TiAlN2 (space group I41/amd), H migration by the interstitial mechanism, at the highest saddle for diffusion in three dimensions, H next to 1 N and 1 Ti by r2SCAN → vibrational energy ħω of H in the fixed host (lower of two modes across the path) 161 meV, vibrational energy ħω of H in the fixed host (higher of two modes across the path) 203 meV
V (space group Im-3m), H trapped at a vacancy, H next to 5 V by r2SCAN (remark: run without spin, though r2SCAN would give the crystal moments) → vibrational energy ħω of H in the fixed host (lowest of three modes) 101 meV, vibrational energy ħω of H in the fixed host (middle of three modes) 101 meV, vibrational energy ħω of H in the fixed host (highest of three modes) 171 meV
Pd2Si (space group P-62m), interstitial H (H_i) diffusion, (001) in-plane diffusion, highest-lying saddle configuration, hydrogen neighboured by 3 Pd and 2 Si by r2SCAN → vibrational energy ħω of H in the fixed host (lower of two modes across the path) 57 meV, vibrational energy ħω of H in the fixed host (higher of two modes across the path) 75 meV
Mo3Si (space group Pm-3n), H migration by the interstitial mechanism, at the highest saddle for diffusion in three dimensions, H next to 1 Si and 2 Mo by r2SCAN → vibrational energy ħω of H in the fixed host (lower of two modes across the path) 172 meV, vibrational energy ħω of H in the fixed host (higher of two modes across the path) 227 meV
RuO2 (space group P42/mnm), H at an interstitial site, lowest-energy site, H coordinated by 1 O by r2SCAN (remark: run without spin, though r2SCAN would give the crystal moments) → vibrational energy ħω of H in the fixed host (lowest of three modes) 107 meV, vibrational energy ħω of H in the fixed host (middle of three modes) 129 meV, vibrational energy ħω of H in the fixed host (highest of three modes) 408 meV
Ti2AlN (space group P63/mmc), H at an interstitial site, another low-energy site, H coordinated by 3 Ti, 3 Al and 1 N, 2.03 Å from the nearest ideal Ti lattice site by r2SCAN → vibrational energy ħω of H in the fixed host (lowest of three modes) 100 meV, vibrational energy ħω of H in the fixed host (middle of three modes) 100 meV, vibrational energy ħω of H in the fixed host (highest of three modes) 140 meV